DFT results

compound  symmetry  system  theory  remark  electron effective mass [mₑ]
Na₆OSe₂  P3̄m1, No. 164  -  r2SCAN  -  0.25
Ag4Ge2Te5S  Cm  -  HSE06  -  0.12
InAl5P3Sb3  P3m1  -  AK13  -  0.26
K₂LiF₃  C2/c, No. 15  -  TASK  -  0.69
ZnSiN2  R-3m  -  LDA  -  0.42
BaSrBiBr  R3̄m, No. 166  -  r2SCAN  -  0.23
Cs3H2F  Immm  -  LDA  doubtful  0.83
Mg2Cd2STe3  Pmm2  -  r2SCAN  -  0.18
InHHfF₆  P1, No. 1  -  HSE06  -  0.80
Mg₂HgZn₂Se₅  R3m, No. 160  -  r2SCAN+SOC  -  0.13
ZnInAlSeTe₃  P1, No. 1  -  vdW-DF2  -  0.11
CdZn₃Se₂Te₂  R3m, No. 160  -  r2SCAN+rVV10  -  0.10
HfSiGe₂O₈  C2/m, No. 12  -  r2SCAN  -  0.37
Rb₄BeAs₂  R3̄m, No. 166  -  PBEsol  -  0.25
Sr₂GeI₆  R3̄m, No. 166  -  optB88-vdW  -  0.41
Ba₄Tl₃InBi₄  Cm, No. 8  -  PBEsol  doubtful  0.24
Pb₂Mg₂S₃Se  R3̄m, No. 166  -  HSE06  -  0.36
Na2Be2SbAs  P-3m1  2 + 2 superlattice  PBEsol  -  0.55
Y₃GaO₆  R3, No. 146  -  PBEsol  -  0.44
Ca₆Sn₂O  Fm3̄m, No. 225  -  vdW-DF-cx  doubtful: the gap is so narrow that the bands may be inverted  0.09
Tl₂CdZnF₆  Fm3̄m, No. 225  -  HLE17  -  0.73
CsLuSeTe  R3m, No. 160  -  MVS  -  0.46
Cs3PO2S2  Imm2  -  r2SCAN  -  0.45
AgPCO  P2₁/m, No. 11  -  r2SCAN+D3(BJ)  -  0.66